- Zr3Ni4Sb2As2 (I-42m): r2SCAN meta-GGA hole mass (in the ab plane) 1.1 m_e, hole mass (along c) 1.2 m_e
- Ba<sub>3</sub>InGa<sub>4</sub> (C2/m, monoclinic): r2SCAN meta-GGA formation energy -0.47 eV/atom